Within PBEsol on rescaled r2SCAN geometries, a substrate-free layer, 2.23 nm thick, parallel to the (110) plane of Mo (space group Im-3m, no. 229) (at 300 K, for charge transport in the [001] direction in a slab of 10 atomic planes) (remark: not checked against measurements) is found to have a ballistic conductance per width (Fermi level shifted by -0.2 eV) of 38.1 G₀/nm, a ballistic conductance per width (Fermi level shifted by -0.1 eV) of 38.5 G₀/nm, a ballistic conductance per width (Fermi level shifted by +0.1 eV) of 39.6 G₀/nm and a ballistic conductance per width (Fermi level shifted by +0.2 eV) of 42.5 G₀/nm. Within PBEsol + non-self-consistent spin-orbit coupling on rescaled r2SCAN geometries, a free-standing 0.42 nm thick (110) film of RhAl (space group Pm-3m) (2 atomic layers, 300 K, current along [001]) (remark: not checked against measurements) is found to have a ballistic conductance per width (Fermi level shifted by -0.2 eV) of 5.51 G₀/nm, a ballistic conductance per width (Fermi level shifted by -0.1 eV) of 5.15 G₀/nm, a ballistic conductance per width (Fermi level shifted by +0.1 eV) of 4.71 G₀/nm and a ballistic conductance per width (Fermi level shifted by +0.2 eV) of 4.82 G₀/nm. Within RPBE on rescaled r2SCAN geometries, a substrate-free layer, 0.84 nm thick, parallel to the (001) plane of NiSi (nickel silicide) (space group Pnma, no. 62) (12-atomic-layer slab, both surfaces Si-terminated, unrelaxed spacing of 0.59 Å to the subsurface Ni layer, ordered F adlayer (5.9 atoms/nm²) on the top surface, T = 300 K, transport along [100]) (remark: not checked against measurements) is found to have a ballistic conductance per width of 4.41 G₀/nm, a ballistic conductance per cross-sectional area of 0.402 ×10¹⁵ S/m², a ratio to the bulk's ballistic conductance per area of 0.631 and a ratio to the bulk's conductivity (at the same constant relaxation time) of 0.302. Within PBEsol + non-self-consistent spin-orbit coupling on rescaled r2SCAN geometries, a substrate-free layer, 2.39 nm thick, parallel to the (0001) plane of MoP (molybdenum phosphide) (space group P-6m2, no. 187) (15 atomic layers, Mo-terminated on both sides, T = 300 K, transport along [11-20]) (remark: not checked against measurements) is found to have a ballistic conductance per width (Fermi level shifted by -0.2 eV) of 19.1 G₀/nm, a ballistic conductance per width (Fermi level shifted by -0.1 eV) of 19.1 G₀/nm, a ballistic conductance per width (Fermi level shifted by +0.1 eV) of 18.0 G₀/nm and a ballistic conductance per width (Fermi level shifted by +0.2 eV) of 17.1 G₀/nm. Within RPBE on rescaled r2SCAN geometries, a substrate-free layer, 0.68 nm thick, parallel to the (110) plane of Ir (space group Fm-3m, no. 225) (5 layers of atoms, upper face decorated with ordered fluorine adatoms (9.5 nm⁻²), J ∥ [1-10], T = 300 K) (remark: not checked against measurements; functionals differ widely on its moments) is found to have a ballistic conductance per width (Fermi level shifted by -0.2 eV) of 10.8 G₀/nm, a ballistic conductance per width (Fermi level shifted by -0.1 eV) of 11.7 G₀/nm, a ballistic conductance per width (Fermi level shifted by +0.1 eV) of 12.8 G₀/nm and a ballistic conductance per width (Fermi level shifted by +0.2 eV) of 11.4 G₀/nm. Within RPBE on rescaled r2SCAN geometries, a substrate-free layer, 1.04 nm thick, parallel to the (100) plane of Ru-Al compound RuAl (space group Pm-3m, no. 221) (7 atomic layers thick, Al-terminated top and bottom, top side covered with 5.6 ordered H adatoms per nm², current in the [011] direction at 300 K) (remark: not checked against measurements) is found to have a ballistic conductance per width (Fermi level shifted by -0.2 eV) of 12.6 G₀/nm, a ballistic conductance per width (Fermi level shifted by -0.1 eV) of 12.1 G₀/nm, a ballistic conductance per width (Fermi level shifted by +0.1 eV) of 9.07 G₀/nm and a ballistic conductance per width (Fermi level shifted by +0.2 eV) of 8.10 G₀/nm. A substrate-free layer, 1.07 nm thick, parallel to the (0001) plane of Ru (space group P63/mmc, no. 194) (at 300 K, for charge transport in the [1-100] direction in a slab of 5 atomic planes) was studied in r2SCAN (remark: not checked against measurements), where its ballistic conductance per width (Fermi level shifted by -0.2 eV) equals 22.0 G₀/nm, its ballistic conductance per width (Fermi level shifted by -0.1 eV) equals 23.3 G₀/nm, its ballistic conductance per width (Fermi level shifted by +0.1 eV) equals 24.8 G₀/nm and its ballistic conductance per width (Fermi level shifted by +0.2 eV) equals 24.6 G₀/nm. A free-standing 3.04 nm thick (110) film of NiAl (space group Pm-3m) (15 atomic layers, 300 K, current along [1-10]) was studied in PBEsol on rescaled r2SCAN geometries (remark: not checked against measurements), where its ballistic conductance per width equals 35.6 G₀/nm, its ballistic conductance per cross-sectional area equals 0.908 ×10¹⁵ S/m², its ratio to the bulk's ballistic conductance per area equals 0.880 and its ratio to the bulk's conductivity (at the same constant relaxation time) equals 0.798. Within RPBE on rescaled r2SCAN geometries, a substrate-free layer, 0.71 nm thick, parallel to the (100) plane of CoSi2 (cobalt silicide) (space group Fm-3m, no. 225) (5 atomic layers thick, Si-terminated top and bottom, top side covered with 7.1 ordered F adatoms per nm², current in the [001] direction at 300 K) (remark: not checked against measurements) is found to have a ballistic conductance per width (Fermi level shifted by -0.2 eV) of 7.70 G₀/nm, a ballistic conductance per width (Fermi level shifted by -0.1 eV) of 7.03 G₀/nm, a ballistic conductance per width (Fermi level shifted by +0.1 eV) of 7.27 G₀/nm and a ballistic conductance per width (Fermi level shifted by +0.2 eV) of 6.96 G₀/nm. A substrate-free layer, 2.96 nm thick, parallel to the (101) plane of MoSi2 (molybdenum silicide) (space group I4/mmm, no. 139) (atomic layers: 30, termination: Si on Mo (both faces), unrelaxed first interlayer spacing: 0.99 Å, temperature: 300 K, current direction: [010]) was studied in PBEsol on rescaled r2SCAN geometries (remark: not checked against measurements), where its ballistic conductance per width (Fermi level shifted by -0.2 eV) equals 11.8 G₀/nm, its ballistic conductance per width (Fermi level shifted by -0.1 eV) equals 10.4 G₀/nm, its ballistic conductance per width (Fermi level shifted by +0.1 eV) equals 9.07 G₀/nm and its ballistic conductance per width (Fermi level shifted by +0.2 eV) equals 7.20 G₀/nm. A substrate-free layer, 1.18 nm thick, parallel to the (100) plane of Pt (space group Fm-3m, no. 225) (at 300 K, for charge transport in the [011] direction in a slab of 6 atomic planes) was studied in RPBE on rescaled PBEsol geometries (remark: not checked against measurements), where its ballistic conductance per width equals 23.2 G₀/nm, its ballistic conductance per cross-sectional area equals 1.50 ×10¹⁵ S/m², its ratio to the bulk's ballistic conductance per area equals 0.747 and its ratio to the bulk's conductivity (at the same constant relaxation time) equals 0.517. Within r2SCAN, a free-standing 1.91 nm thick (111) film of Au (space group Fm-3m) (8 atomic layers, 300 K, current along [1-21]) (remark: not checked against measurements) is found to have a ballistic conductance per width of 20.5 G₀/nm, a ballistic conductance per cross-sectional area of 0.831 ×10¹⁵ S/m², a ratio to the bulk's ballistic conductance per area of 0.961 and a ratio to the bulk's conductivity (at the same constant relaxation time) of 0.964.